First-principles data

Q: What does PBEsol on HSE06 geometries give for an O vacancy with added N (charge +3; spin moment 2 μB; 1.1 Å into the amorphous In3GaZn2O8 from the interface; nearest its centre are N at 0.0 Å, O at 1.2 Å and Al at 1.9 Å) in a stack of amorphous Al2O3 on amorphous In3GaZn2O8 (remark: atoms' shifts narrowly missed their lab check; one small model of the interface; includes a wider rearrangement of the stack; atoms move off their sites)?
A: The defect-induced O 1s BE shift without final-state effects (one atom 3.0 Å from the defect center, 2nd highest signed value of the 3 site types there) is 0.83 eV, the defect-induced O 1s core-level binding energy shift (initial-state approximation, single atom at 3.0 Å from the defect centre, highest-valued of 3 groups there) is 2.06 eV, the defect-induced initial-state ΔE_B(Ga 2p) for one atom at a distance of 3.0 Å from the defect center is 0.66 eV, the defect-induced initial-state ΔE_B(O 1s) for one atom at a distance of 3.2 Å from the defect center is 0.74 eV, the defect-induced O 1s core-level binding energy shift (initial-state approximation, mean of 2 atoms at 3.5 Å from the defect centre, lower-valued of 2 groups there) is 0.32 eV and the defect-induced ΔE_B(O 1s) (initial state, one atom 3.5 Å from the defect center, higher of 2 distinct values there) is 0.48 eV.

Q: What does PBEsol on HSE06 geometries give for an O vacancy with added 2 F (charge +1; spin moment 1 μB; at the interface; nearest its centre are F at 1.0 Å, Hf at 1.5 Å and F at 1.6 Å) in a stack of amorphous SiO2 with an orthorhombic Hf0.5Zr0.5O2(100) overlayer (remark: atoms' shifts narrowly missed their lab check; one small model of the interface; the alloy is an ordered stand-in)?
A: The defect-induced initial-state ΔE_B(O 1s) for one atom at a distance of 3.5 Å from the defect center is -0.12 eV, the defect-induced initial-state ΔE_B(O 1s) for one atom at a distance of 3.6 Å from the defect center is 0.19 eV, the defect-induced initial-state ΔE_B(O 1s) for one atom at a distance of 3.8 Å from the defect center is 0.40 eV, the change in O 1s binding energy on introducing the defect (initial-state model, single atom, lower in value of 2 kinds of site 3.9 Å from the defect centre) is -0.02 eV, the defect-induced ΔE_B(O 1s) (initial state, one atom 3.9 Å from the defect center, higher of 2 distinct values there) is 0.27 eV and the defect-induced initial-state ΔE_B(O 1s) for one atom at a distance of 4.2 Å from the defect center is 0.10 eV.

Task: estimate the PBEsol on HSE06 geometries result for an O vacancy (charge 0; 3.2 Å into the amorphous SiO2 from the interface; nearest its centre are Si at 1.3 Å, Si at 1.4 Å and O at 2.2 Å) in a stack of amorphous SiO2 on amorphous InGaZnO4 (remark: atoms' shifts narrowly missed their lab check; one small model of the interface).
Answer: change in O 1s binding energy on introducing the defect (initial-state model, single atom, lower in value of 2 kinds of site 2.6 Å from the defect centre) -0.05 eV, defect-induced ΔE_B(O 1s) (initial state, one atom 2.6 Å from the defect center, higher of 2 distinct values there) 0.03 eV, defect-induced initial-state ΔE_B(Si 2p) for one atom at a distance of 3.5 Å from the defect center 0.09 eV, change in O 1s binding energy on introducing the defect (initial-state model, single atom, lower in value of 2 kinds of site 3.6 Å from the defect centre) -0.03 eV, defect-induced ΔE_B(O 1s) (initial state, one atom 3.6 Å from the defect center, higher of 2 distinct values there) 0.06 eV and defect-induced initial-state ΔE_B(Si 2p) for one atom at a distance of 3.6 Å from the defect center 0.01 eV